## Ba1 Rh2 Sb1 [#166]
r²SCAN results
near-Fermi-level density of states (DOS, window half-width ≈ 0.2 eV): 0.403 states/eV per atom
average Fermi velocity: 4.308 10⁵ m/s

## Ca3 In2 Mg2 [#71]
r²SCAN results
near-Fermi-level density of states (DOS, window half-width ≈ 0.2 eV): 0.422 states/eV per atom

## Ca6 Ga1 Zn5 [#65], (010) face, 7.6 Å slab
r²SCAN results
remark: doubtful
near-Fermi-level density of states (DOS, window half-width ≈ 0.2 eV): 0.795 states/eV per atom

## W2ReS6 [Cm]
r2SCAN+D3(BJ) results
near-Fermi-level density of states (DOS, window half-width ≈ 0.2 eV): 0.500 states/eV per atom

## Mo1 W3 [#129], (100) face, 6.3 Å slab
HSE06 results
near-Fermi-level density of states (DOS, window half-width ≈ 0.2 eV): 0.815 states/eV per atom

## Mo4 Ta1 W2 [#8], (010) face, 6.3 Å slab
HSE12s results
near-Fermi-level density of states (DOS, window half-width ≈ 0.2 eV): 0.702 states/eV per atom

## Hf5 Ru4 V1 [#123], (110) face, 4.5 Å slab
HISS results
remark: not the ground state; doubtful
near-Fermi-level density of states (DOS, window half-width ≈ 0.2 eV): 0.568 states/eV per atom

## Al3 V2, (100)-cut slab, thickness ≈ 9 Å, indexed as {310} in the underlying cubic cell, In substituted for the outermost Al
MS0 results
near-Fermi-level density of states (DOS, window half-width ≈ 0.2 eV): 0.789 states/eV per atom